Calculated properties

* NiCo2S4 (I41/amd, tetragonal), Pd substituting for Ni, substituted fraction x = 1/4: GGA-PBEsol energy of substitution 0.55 eV
* BaSr3Pd2Au (R3m, rhombohedral): r²SCAN mean atomic volume 31.2 Å3/atom